Computed values

formula, theory, remark, "sample-to-sample spread (σ) of the diffusion activation energy Ea, q = +1, over 100–400 °C [eV]"
interstitial H in amorphous In-Ga-Sn oxide (In:Ga:Sn = 4:1:1), HISS + transition-state theory with r2SCAN prefactors, "a learned potential made the glass; the activation energy is too high, to judge by measurements on In-Ga-Zn oxides", 0.18